Simulation summary

When tantalum carbide (space group Cmcm) (in the TaB lattice) is calculated with LDA, the DOS near EF (about ±0.2 eV) is 0.496 states/eV per atom and the average electron speed at the Fermi level is 6.510 10⁵ m/s.

When epsilon-titanium monoxide (-1.6% equibiaxial strain in (10-10)) is calculated with r2SCAN, the DOS near EF (about ±0.2 eV) is 0.107 states/eV per atom, the E_strain is 7.966 meV atom⁻¹ and the avg. in-plane stress (+ = tension) is -7.834 GPa.

When BeSn4SSe4 (space group R3m) (on the lattice of BeZn4SSe4) is calculated with r2SCAN, the DOS near EF (about ±0.2 eV) is 0.376 states/eV per atom.

We ran r2SCAN on Ti2PdSb3 (space group P-4m2) and found that its DOS near EF (about ±0.2 eV) is 0.631 states/eV per atom.

We ran LDA on Nb2Ti3Ir (space group R-3m) (in the Zr2Ti3Ir lattice) and found that its DOS near EF (about ±0.2 eV) is 1.077 states/eV per atom.

We ran r2SCAN on SrNiGe3 (space group I4mm) and found that its DOS near EF (about ±0.2 eV) is 0.326 states/eV per atom, its Drude plasma energy ħω_p averaged over directions is 4.801 eV, its ħω_p,ab is 5.125 eV, its Drude plasma frequency for light polarized along c is 4.076 eV, its (ρλ)_avg over directions is 15.86 10⁻¹⁶ Ω m² and its ρλ figure of merit for basal-plane transport is 14.29 10⁻¹⁶ Ω m².

When TiCoPdGa (space group I-4m2) (at 4 GPa) is calculated with PBEsol+SOC, the DOS near EF (about ±0.2 eV) is 0.474 states/eV per atom.

We ran PBEsol on Hf3CuZn2 (space group P4/mmm) and found that its DOS near EF (about ±0.2 eV) is 0.876 states/eV per atom.

We ran r2SCAN on Hf3C2O (space group P-3m1) and found that its DOS near EF (about ±0.2 eV) is 0.247 states/eV per atom.

When SrCuIn2Ge (space group I4mm) is calculated with PBEsol, the DOS near EF (about ±0.2 eV) is 0.252 states/eV per atom, the isotropic shear modulus μ (Hill approximation) is 34.35 GPa, the polycrystalline Young's modulus (Hill) is 86.50 GPa, the single-crystal elastic constant C11 is 92.28 GPa, the single-crystal elastic constant C12 is 43.52 GPa and the single-crystal elastic constant C13 is 38.46 GPa.

When TiTa (space group P21/m) is calculated with HSE06, the DOS near EF (about ±0.2 eV) is 0.913 states/eV per atom and the average electron speed at the Fermi level is 3.361 10⁵ m/s.

We ran HSE06 on ZrIrCu (space group Cmcm) (at 20 GPa) and found that its DOS near EF (about ±0.2 eV) is 0.456 states/eV per atom.

We ran HSE06 on MgYFe4 (space group F-43m) and found that its DOS near EF (about ±0.2 eV) is 0.406 states/eV per atom, its spin polarization near the Fermi level is 8.68 %, its isotropic shear modulus μ (Hill approximation) is 49.28 GPa, its polycrystalline Young's modulus (Hill) is 122.9 GPa, its single-crystal elastic constant C11 is 132.4 GPa and its single-crystal elastic constant C12 is 55.39 GPa.

When tungsten mononitride (space group P-62m) (in the TaN lattice) is calculated with rVV10, the DOS near EF (about ±0.2 eV) is 0.954 states/eV per atom.

We ran BEEF-vdW on La2Ag2SiZn (space group P3m1) and found that its DOS near EF (about ±0.2 eV) is 0.956 states/eV per atom.

When NiCr (space group Pmma) is calculated with AM05, the DOS near EF (about ±0.2 eV) is 1.104 states/eV per atom and the average electron speed at the Fermi level is 2.115 10⁵ m/s.

When La2LuSnN (space group P4/mmm) is calculated with r2SCAN, the DOS near EF (about ±0.2 eV) is 0.801 states/eV per atom, the Drude plasma energy ħω_p averaged over directions is 3.871 eV, the ħω_p,ab is 3.816 eV, the Drude plasma frequency for light polarized along c is 3.979 eV, the (ρλ)_avg over directions is 14.22 10⁻¹⁶ Ω m² and the ρλ figure of merit for basal-plane transport is 14.03 10⁻¹⁶ Ω m².

We ran HSE06 on platinum diantimonide (space group Pnnm) and found that its DOS near EF (about ±0.2 eV) is 0.149 states/eV per atom.

We ran LDA on TaSe2 (space group R-3m) (+2% biaxial strain in the (0001) plane) and found that its DOS near EF (about ±0.2 eV) is 0.623 states/eV per atom and its average electron speed at the Fermi level is 4.384 10⁵ m/s.

When TaRu5Si4 (space group P4/mmm) (at 2 GPa) is calculated with AM05+SOC, the DOS near EF (about ±0.2 eV) is 0.369 states/eV per atom.

When Ni5SbTe2 (space group I4/mmm) is calculated with SG4, the DOS near EF (about ±0.2 eV) is 0.711 states/eV per atom.

When Mn2CoZn (space group P4mm) (under biaxial strain of +1.5% in the (100) plane, other dimensions fixed) is calculated with PBEsol, the DOS near EF (about ±0.2 eV) is 1.015 states/eV per atom, the average electron speed at the Fermi level is 1.548 10⁵ m/s, the spin polarization near the Fermi level is 17.61 %, the largest local magnetic moment (spin contribution) is 2.620 Bohr magnetons, the E_strain is 89.42 meV atom⁻¹ and the avg. in-plane stress (+ = tension) is 2.220 GPa.

We ran optPBE-vdW on VSnTaS6 (space group P3m1) and found that its DOS near EF (about ±0.2 eV) is 0.396 states/eV per atom, its spin polarization near the Fermi level is 47.59 % and its largest local magnetic moment (spin contribution) is 1.170 Bohr magnetons.

We ran rSCAN on V4ZnGeC2 (space group P-6m2) and found that its DOS near EF (about ±0.2 eV) is 0.569 states/eV per atom.